iron chromium selenide FeCr2Se4 (C2/m)
functional: r2SCAN meta-GGA
computed Eg (direct): 0.58 eV

barium copper sulfide BaCu2S2 (Pnma)
functional: HSEsol
computed bandgap energy: 1.96 eV
measured: band gap = 2.3 eV (α)

Gd2LuRhS6 (P21/c)
functional: r2SCAN meta-GGA
remark: the magnetic order is undecided
highest magnetic moment on any atom: 6.97 μ_B
saturation magnetization: 0.00 T
energy advantage of parallel spin alignment over the best alternative arrangement: 0.0 meV per magnetic atom

rubidium iron iodide Rb2FeI4 (P-1)
functional: r2SCAN+U
formation energy per atom: -1.19 eV atom⁻¹

Br2Ca3Co2O5 (I4/mmm)
functional: r2SCAN linear response, Monte Carlo
antiferromagnetic ordering temperature T_N from linear-response exchange parameters: 615 K

La2GeBr2 (P-3m1)
functional: DFT (PBE)
cell volume per atom: 36.9 Å^3/atom

PbAl2S4 (I422)
functional: r2SCAN+rVV10
theoretical density: 4.04 g/cm^3
energy relative to competing phases: 31 meV/atom
cohesive energy: 4.37 eV atom⁻¹
measured: PbAl2S4 (tetragonal): density = 4.05 g/cm³ (X-ray density)

BaSrNH (R3m)
functional: r2SCANh
net magnetization: 0.00 Bohr magnetons per atom

NbS2Br2 (P-1)
functional: r2SCAN+D4
formation energy per atom: -1.02 eV atom⁻¹

BaN4Sb2 (Pnma)
functional: r2SCAN+rVV10
theoretical density: 7.49 g/cm^3
cohesive energy: 3.88 eV atom⁻¹

Mg-Pd-Al compound MgPdAl (Pnma)
functional: r2SCAN meta-GGA
centroid of the occupied palladium d states: -3.84 eV

cesium thallium aluminum fluoride Cs2TlAlF6 (Fm-3m)
functional: HSE06 hybrid DFT
cell volume per atom: 19.1 Å^3/atom